Computed values

P2 Si1 Sr1 (C2/c, No. 15) was studied in r2SCAN, where its hole effective mass at 2 degrees from the crystallographic a direction equals 1.9 m0, its hole effective mass along [010] equals 2.4 m0 and its hole effective mass at 2 degrees from the direction perpendicular to the ab plane equals 8.7 m0.